Q: What does r2SCAN molecular dynamics give for one impact of a neutral 25 eV Ne atom on bare Si(100), with buckled dimers (p(2×2)) (incident along the normal, on a line that passes 1.79 Å from Si at the top and 0.84 Å from Si 1.4 Å below the top, slab at 0 K) (remark: not checked against measurements; one trajectory, not a mean)?
A: The kinetic energy of the scattered Ne is 2.82 eV, the kinetic energy of reflected neon normalised to its impact energy (E/E0) is 11.3 %, the polar exit angle θf of scattered Ne, measured from the normal is 22 ° and the θ_scat of reflected Ne (measured from the incident direction) is 158 °.